First-principles data

* ordered Sc0.5In0.5N (R-3m, No. 166): r²SCAN formation energy -1.06 eV/atom
* ReTaS4 (P-6m2, No. 187): PBE (remark: doubtful: it includes the strain energy of another functional's geometry) formation energy -0.75 eV/atom
* KAuO (P63/mmc): PBEsol formation energy -0.35 eV/atom
* AlInMgO4 (Imma, No. 74): BLYP formation energy -2.48 eV/atom
* Mo5Sr5Si6 (Cm, No. 8): AM05 (remark: doubtful: it includes the strain energy of another functional's geometry) formation energy 0.07 eV/atom
* NiCoFeHf (Pmm2, No. 25): r²SCAN (remark: doubtful: it includes the strain energy of another functional's geometry) formation energy -0.17 eV/atom
* Cd4SnS4Se (I-4m2, No. 119): LDA formation energy -0.52 eV/atom
* Hf2CN (P2/m, No. 10): optB88-vdW (remark: doubtful: it includes the strain energy of another functional's geometry) formation energy -1.72 eV/atom
* AgLuSSe (I41md, No. 109): PET-MAD-S 1.6 (machine-learned potential) formation energy -1.44 eV/atom
* NiPtFeCo (Pmmm, No. 47): SevenNet-l3i5 (machine-learned potential) formation energy -0.14 eV/atom
* NaLi2CuZrSe4 (P-42m): PET-OMat-S (machine-learned potential) formation energy -1.07 eV/atom
* ordered Cd0.5Zn0.5S0.75Se0.25 (P3m1, No. 156): LDA (remark: doubtful: it includes the strain energy of another functional's geometry) formation energy -0.69 eV/atom
* IrMo (P-3m1, No. 164): PBE (remark: doubtful: it includes the strain energy of another functional's geometry) formation energy -0.05 eV/atom
* SnZrSr2O6 (P4/mmm, No. 123): SCAN (remark: doubtful: it includes the strain energy of another functional's geometry) formation energy -3.08 eV/atom
* MnFeLiO4 (Imma, No. 74): r²SCAN (remark: doubtful: it includes the strain energy of another functional's geometry) formation energy -1.96 eV/atom
* W2NbS3Se3, freestanding sheet: PET-OMat-S (machine-learned potential) formation energy -0.79 eV/atom
* Hf2TiC3 (P-3m1): PET-MAD-S 1.6 (machine-learned potential) formation energy -1.08 eV/atom
* Ag2Na3Cl5 (C2/m, No. 12): AM05 formation energy -1.31 eV/atom
* Li2PBiO6 (R3): PBEsol formation energy -1.68 eV/atom
* LaCa2 (Fd-3m, No. 227): PET-OMAD-S (machine-learned potential) formation energy 0.31 eV/atom
* PbSnBr4 (P4/nmm): PBE (remark: doubtful: it includes the strain energy of another functional's geometry) formation energy -0.76 eV/atom
* ordered Rb0.5K0.5LaSe2 (C2/m, No. 12): PBE formation energy -1.81 eV/atom
* LiAsF4 (C2/m, No. 12): PBE+D3(BJ) formation energy -2.20 eV/atom
* NbHfC2 (P4/mmm, No. 123): PBEsol formation energy -0.82 eV/atom
* SnNiCo2 (Fm-3m, No. 225): MACE-MPA-0 (machine-learned potential) formation energy 0.07 eV/atom
* ordered Ba0.5Ca0.5CrO3 (P4/mmm, No. 123): PBE (remark: not the ground state; doubtful: it includes the strain energy of another functional's geometry) formation energy -2.43 eV/atom
* B2 TiZn (Pm-3m), started as CsCl type: PW91 formation energy -0.19 eV/atom
* ordered SnS1.5Te0.5 (P3m1, No. 156): PBE+D3(BJ) formation energy -0.37 eV/atom
* ordered WS0.5Se1.5 (P-6m2, No. 187): LDA formation energy -0.66 eV/atom
* breithauptite (NiSb) (P63/mmc): rSCAN formation energy -0.26 eV/atom; vs observed: formation enthalpy -65.3 kJ/mol
* MoNbS3Se (P3m1, No. 156): PBE+D3(BJ) formation energy -0.98 eV/atom
* Nb2O5 (Pmmn, No. 59): LDA formation energy -3.03 eV/atom; vs observed: Nb2O5 (phase not stated): formation enthalpy -1940 kJ/mol (298 K)